First-principles data

the (-102) twin boundary in monoclinic ZrO2 by DFT (r2SCAN) => minimum O-O distance 2.54 Å, d_min(O-Zr) 2.02 Å, minimum Zr-Zr distance 3.19 Å